Computed values

crystal	space group	case	method	remark	E_f [eV/atom]
Y3PtIn5	P-62m	-	PET-OMat-S (machine-learned potential)	-	-0.7
SrZnOTe	Cmc21	-	r2SCAN meta-GGA	-	-1.8
Te2As2S	P-1	sheet, 1L nanosheet	DFT-LDA	doubtful: it includes the strain energy of another functional's geometry	0.1
Cd8S4SeTe3	Cm	-	optB86b-vdW	doubtful: it includes the strain energy of another functional's geometry	-0.5
BaIrRhP2	I-4m2	-	MACE-MPA-0 (machine-learned potential)	-	-0.9
NiCoMo2Ge2	Pmc2_1	-	r2SCAN meta-GGA	-	-0.1
CsICl6	R-3m	-	DFT-LDA	-	-0.9
Al2InScN4	C2/m	-	DFT (PBEsol)	-	-1.0
Mg4BC	P3m1	-	PET-OMat-S (machine-learned potential)	-	0.1
Al4GaAs2Sb3	R3m	-	DFT-LDA	doubtful: it includes the strain energy of another functional's geometry	-0.3
Nb2N3	Pnma	-	r2SCAN meta-GGA	-	-1.1
NbZr4C2N3	R3m	-	DFT (PBEsol)	-	-1.4